First-principles data

With LAK on r2SCAN geometries, we obtain for an O atom (bonded to 2 In and 2 Zn; 2.65 Å from the defect) at interstitial H (charge -1; as a hydroxyl; nearest metals In at 2.6 Å, Zn at 2.6 Å, Ga at 2.7 Å, In at 2.7 Å and In at 2.7 Å) in am-InGaZnO4 (remark: such values missed their lab check; a learned potential made the glass; metals trap two of the electrons, and in HSE06 such forms are almost never as stable as charge +1) a quadrupole coupling C_Q of ¹⁷O of -2.84 MHz.